Calculated properties

SnAlTi6C2 in Fm-3m by SCAN -> calculated band gap 0.00 eV
SmKF4 in Pnma, (001) surface plane, 7.7 Å thick layer by HSEsol -> calculated band gap 5.42 eV
CuNi2Co in P4/mmm, (110) surface plane, 3.5 Å thick layer by PBEsol -> calculated band gap 0.00 eV
AuNi4Sc in F-43m by r²SCAN+rVV10 -> calculated band gap 0.00 eV
LuYCl2Br4 in C2 by HSE12s -> calculated band gap 5.22 eV
Cu2MoCl6 in R-3 by HSE06+D3(BJ) (remark: doubtful) -> calculated band gap 0.59 eV
Pb3S2Te in C2/c, (010) surface plane, 19.5 Å thick layer by BLYP -> calculated band gap 0.41 eV
Ti3CuAg2S8 in R-3m by PBEsol -> calculated band gap 0.00 eV
AlGaInP3 in Cc, (010) surface plane, 11.9 Å thick layer by LDA -> calculated band gap 1.20 eV
AuBa2O2I in R-3m, (11-20) surface plane, 6.5 Å thick layer by HSE06 -> calculated band gap 2.92 eV
Al3Ga2IrSc3, (10-10) surface slab, roughly 12 angstroms thick, using the ordered phase's crystallographic axes, outermost gallium atoms replaced by indium by HSE06 -> calculated band gap 0.00 eV
Sc3CoRh2Pt6 in C2/m by r²SCAN+SOC -> calculated band gap 0.00 eV
ordered Ti0.25Hf0.75Se2 in P2/m by LDA -> calculated band gap 0.00 eV
PtAu in P4/nmm, (101) surface, 10.6 Å film by HSE06 -> calculated band gap 0.00 eV [experimental value: bulk Au0.5Pt0.5 (alloy): band gap = 0 eV (metallic, no gap)]
PtFe3Mn in Fmm2 by PBEsol+DMFT -> calculated band gap 0.00 eV
KRb2Ag3O6 in P2/m by r²SCAN-L -> calculated band gap 0.74 eV
Sn5S6 in C2/m, (010) surface plane, 11.2 Å thick layer by HSE06 -> calculated band gap 1.09 eV
GaVHf, (100) surface slab, roughly 9 angstroms thick, using the ordered phase's crystallographic axes, outermost gallium atoms replaced by indium by HSE06 -> calculated band gap 0.00 eV
Mo2W3Nb3 in Immm by HSE12 -> calculated band gap 0.00 eV
Mo3Ru2Ni in P-6m2, (11-20) surface, 4.1 Å film by PBEsol -> calculated band gap 0.00 eV
Mo2CrCN2 in P-6m2, (11-20) surface plane, 5.6 Å thick layer by BLYP -> calculated band gap 0.00 eV
Pb3Yb, (111) surface slab, ≈8 Å thick, Pb → In substitution at the outermost Pb sites by HSE06 -> calculated band gap 0.00 eV
BaIrPtO6 in P312, (11-20) surface, 7.9 Å film by HSE06 -> calculated band gap 1.45 eV
AlCu2Ba in R-3m, (10-10) surface plane, 7.4 Å thick layer by HSEsol -> calculated band gap 0.00 eV